First-principles data

At the DFT-r2SCAN level, Pt4TiZr2Si4 (Immm) shows a density of states N(E) averaged over approximately EF ± 0.4 eV of 0.335 states/eV per atom.
According to DFT-PBEsol, CuPt-ordered InAs0.5Sb0.5 (R3m) has a density of states N(E) averaged over approximately EF ± 0.4 eV of 0.071 states/eV per atom.